Computed values

Task: estimate the r2SCAN+rVV10 result for C₁₄H₁₃O₅P (P1̄, triclinic).
Answer: CBM effective mass 3.80 m0

Q: What does r2SCAN+rVV10 give for Na3ErBr6 (C2)?
A: The CBM effective mass is 1.60 m0.

Task: estimate the r2SCAN result for RbNbB2O6 (Pmn21).
Answer: CBM effective mass 1.20 m0

Task: estimate the r2SCAN+rVV10 result for C26H24Cl6N2O2Pt (P-1).
Answer: CBM effective mass 3.70 m0

Q: What does r2SCAN+rVV10 give for Cs2IrCl2F4 (I4/mmm)?
A: The CBM effective mass is 40.00 m0.

Q: What does r2SCAN+rVV10 give for K₂ScNpS₄ (P2/m, monoclinic)?
A: The CBM effective mass is 0.49 m0.

Task: estimate the r2SCAN result for LiNdP₄N₈ (Pnma, orthorhombic).
Answer: CBM effective mass 1.90 m0

Task: estimate the r2SCAN result for K₃Tl(SO₄)₂ (P3̄m1, trigonal).
Answer: CBM effective mass 1.50 m0

Task: estimate the r2SCAN+rVV10 result for Na₅TaS₄Br₂ (Amm2, orthorhombic).
Answer: CBM effective mass 1.60 m0

Task: estimate the r2SCAN+rVV10 result for n = 2 Ruddlesden–Popper Ba₃Hf₂S₇.
Answer: CBM effective mass 0.29 m0

Q: What does r2SCAN give for NaH2As3O9 (P-1)?
A: The CBM effective mass is 0.55 m0.

Q: What does r2SCAN give for Ba₂SrNpO₆ (P2₁/c, monoclinic)?
A: The CBM effective mass is 39.00 m0.

Task: estimate the r2SCAN+U+rVV10 result for RbSrTiCl₆ (Cc, monoclinic).
Answer: CBM effective mass 14.00 m0

Q: What does r2SCAN give for Ca3SiO5 (Cm)?
A: The CBM effective mass is 0.53 m0.

Q: What does r2SCAN+rVV10 give for Rb₂LiLuSb₂ (Ibam, orthorhombic)?
A: The CBM effective mass is 1.30 m0.

Q: What does r2SCAN give for Bi₂MgTiO₆ (P4mm, tetragonal)?
A: The CBM effective mass is 0.36 m0.